First-principles data

Crystal	Symmetry	System	Theory	V/N [Å3/atom]
Cd1 Pb2 S6 Sn3	C2/m	ε_[100] = -2%, uniaxial	PET-OMAD-S (machine-learned potential)	23.6